Computed values

Formula & Case & Functional & Remark & Result \\
\hline
hydroxylated monoclinic HfO2(-111) surface (2.3 terminal OH/nm², 2.3 bridging OH/nm²) & C atom (in C4FeO4; bonded to O and Fe; one of 4 alike) of the adsorbed product of the step Fe(CO)5 → Fe(CO)4* + CO, θ = 0.76 nm⁻² & HSE06 ΔSCF on r2SCAN+rVV10 geometries & not checked against measurements; the product may have lower forms; less sure, as electrons probably drifted into a level that the hole pulls down & core-level C 1s binding-energy shift (relative to C bonded to O and Fe in gaseous Fe(CO)5, a mean over 5 such atoms) -1.74 eV \\
(101)-oriented α-cristobalite SiO2 with a single-silanol surface concentration of 4.9 × 10¹⁴ cm⁻² & C atom (in a molecule with no bond to the surface; bonded to 2 H, C and Si) of intact adsorbed Si(nPr)(OMe)3, θ = 0.61 nm⁻² & r2SCAN ΔSCF on r2SCAN+rVV10 geometries & not checked against measurements & core-level C 1s binding-energy shift (relative to C bonded to 2 H, C and Si in gaseous Si(nPr)(OMe)3) 0.77 eV; initial-state part of the C 1s shift (relative to C bonded to 2 H, C and Si in gaseous Si(nPr)(OMe)3) 1.31 eV; final-state (screening) part of the C 1s shift (relative to C bonded to 2 H, C and Si in gaseous Si(nPr)(OMe)3) -0.54 eV \\